{"compound": "nucleophilic cleavage by F⁻ of the Si–N bond in the SiH(OH)2-NHSiH3 cluster model of Si3N4 in aqueous media", "system": "3 further explicit waters, etchant at 1 mol/L, associative path", "method": "r2SCAN-D4/SMD//B3LYP-D4", "remark": "this method missed its lab check; in ωB97M-V/SMD it lies below a neighboring minimum, so is no barrier from that side", "relative Gibbs energy of TS3 (Si-N scission and H transfer, 25 °C, separated reactants = 0) [kJ/mol]": 36.4}
{"compound": "amorphous InGaZnO4 with 6.9 OH/nm²", "system": "reaction O-H* + O-Mg(C5H5)* → (O)2Mg* + CpH (later ligand exchange; following O-H* + MgCp2 → O-Mg(C5H5)* + CpH; the grafted Mg is bonded to one O and one OH of the surface), 1.16 nm² cell", "method": "RPBE//r2SCAN+rVV10", "remark": "not checked against measurements; may be largely strain; one patch of a glass that a learned potential made", "ΔE_rxn (separated products) [eV]": 0.38, "reaction energy, final state = products on the surface before desorption [eV]": 0.26, "E_des (product) [eV]": 0.12}
{"compound": "aqueous cleavage of the Si-Si bond of Si(OH)-Si at a corner of a ten-atom cage cut from silicon and capped with H, as on a (111) face (a cluster model of silicon) by HF", "system": "3 further explicit waters, etchant at 1 mol/L, associative path", "method": "PBE0-D3(BJ)/SMD//B3LYP-D4", "remark": "this method missed its lab check; no saddle was found, so a constrained structure stands in for it", "free energy of the second transition state (Si–Si bond breaking) with respect to the isolated reactants at 25 °C [kJ/mol]": 92.7}
{"compound": "amorphous SiO2 with 4.1 OH per nm²", "system": "reaction O-H* + BCl3 → O-BCl2* + HCl (first ligand exchange), 1.45 nm² cell", "method": "r2SCAN+rVV10", "remark": "not checked against measurements; one patch of a glass that a learned potential made", "adsorption energy prior to reaction, negative for binding [eV]": -0.84, "net reaction energy including product desorption, from separated reactants to separated products [eV]": -0.47, "reaction energy at the most stable site found, from separated reactants to separated products [eV]": -0.67, "reaction energy from separated reactants to adsorbed products, before desorption [eV]": -0.84, "E_des (product) [eV]": 0.38}
{"compound": "isolated neutral N–Hf atom pair", "system": "lowest electronic state found, relative to the separate atoms", "method": "scalar-relativistic ωB97M-V", "remark": "not checked against measurements", "interaction energy ΔE_int at 0.5 Å [eV]": 752.2, "interaction energy ΔE_int at 0.6 Å [eV]": 414.5, "interaction energy ΔE_int at 0.7 Å [eV]": 233.0}
{"compound": "reaction Ti(CH3NCH2)(N(CH3)2)3* → Ti(N(CH3)2)3* + CH3NCH2* on Al-terminated γ-TiAl(110)", "method": "rev-vdW-DF2", "remark": "this method puts whole depositions too far uphill", "ΔE_r (each adsorbed species calculated separately) [eV]": -0.84}
{"compound": "ZB GaAs", "system": "interstitial Pt atom (Pt_i)", "method": "DD-RSH-CAM", "remark": "a lower state may be missing; a further charge may be stable; a charge may not be stable; this method missed its lab check", "q_max (stable charge states) [e]": 1}
{"compound": "one Ar atom on free-standing monolayer h-BN with a triangular nine-atom hole (six B and three N) whose 9 rim atoms each carry one H", "method": "transition-state theory on r2SCAN+rVV10", "remark": "not checked against measurements; rough, by a factor of ten or more; no tunnelling", "log10 of the through-sheet barrier-crossing rate (s⁻¹ per pore, from the gas phase at 1 bar, 25 °C)": 5.2, "log10 of the permeation rate prefactor (s⁻¹ per pore, from the gas phase at 1 bar, 25 °C)": 6.3, "log10 of the through-sheet barrier-crossing rate (s⁻¹ per pore, from the gas phase at 1 bar, 400 °C)": 6.0, "log10 of the permeation rate prefactor (s⁻¹ per pore, from the gas phase at 1 bar, 400 °C)": 6.5}